First-principles data

Lu5ScTaO12 [P1] by r2SCAN meta-GGA => formation energy -3.63 eV/atom
thallium magnesium indium chloride TlMgInCl₆ [P312] by r2SCAN meta-GGA => formation energy -1.62 eV/atom
Cs2MgC2O6 [R-3m] by AM05 (remark: doubtful: it includes the strain energy of another functional's geometry) => formation energy -1.84 eV/atom
Mo₂S₂SeTe [P3m1] by rMS-RPBEl (remark: doubtful: it includes the strain energy of another functional's geometry) => formation energy -0.31 eV/atom
intermetallic Sr₂MgCu [P4mm] by HSE06 hybrid DFT => formation energy 0.04 eV/atom
Mg₂SiGeAs₄ [I4̄] by r2SCAN meta-GGA => formation energy -0.40 eV/atom
MgBiO3 [R-3] by HSE06 hybrid DFT => formation energy -1.57 eV/atom
Mg₂ScWS₃O₃ [P1] by OFR2 => formation energy -1.87 eV/atom
magnesium cadmium telluride Mg₂Cd₅Te₇ [Imm2] by vdW-DF2 => formation energy -0.59 eV/atom
Ba2MgCdAu4Zn2 [C222] by HSE06 hybrid DFT => formation energy -0.51 eV/atom
ScGeO [P4/nmm] by r2SCAN+rVV10 => formation energy -2.07 eV/atom
tungsten vanadium carbide W₄VC₅ [P6̄m2] by DFT (PBEsol) => formation energy -0.23 eV/atom
palladium diantimonide (PdSb₂) [Pnnm] by HSE06 hybrid DFT => formation energy -0.44 eV/atom
strontium silver phosphide SrAg₄P₂ [R3̄m] by PET-OMat-S (machine-learned potential) => formation energy -0.28 eV/atom
Ba₃BPO₃ [P6₃/mmc] by MACE-MPA-0 (machine-learned potential) => formation energy -2.34 eV/atom
intermetallic V₃Ir₅ [Amm2] by DFT (PBEsol) => formation energy -0.50 eV/atom
Sn5S2Se3 [I4/mmm] by r2SCAN+rVV10+SOC => formation energy -0.44 eV/atom
intermetallic BaCaGa [I4mm] by r2SCAN meta-GGA => formation energy -0.32 eV/atom
SrCa₃Pb₂Sn₂O₁₂ [P1] by optB86b-vdW (remark: doubtful: it includes the strain energy of another functional's geometry) => formation energy -2.25 eV/atom
intermetallic Sc₂RhSn [P4/mmm] by RPA@r2SCAN (remark: doubtful: it includes the strain energy of another functional's geometry) => formation energy -0.77 eV/atom
ordered In₀.₇₅Ga₀.₂₅P [Pm] by rSCAN (remark: doubtful: it includes the strain energy of another functional's geometry) => formation energy -0.38 eV/atom
barium strontium aluminum germanide BaSrAlGe [Amm2] by r2SCAN+D3(BJ)-ATM+SOC => formation energy -0.51 eV/atom
WTiZrSnS₈ [P1̄] by PET-MAD-S 1.6 (machine-learned potential) => formation energy -1.09 eV/atom
intermetallic Hf₂In [P6₃/mmc] by revTPSS (remark: doubtful: it includes the strain energy of another functional's geometry) => formation energy -0.16 eV/atom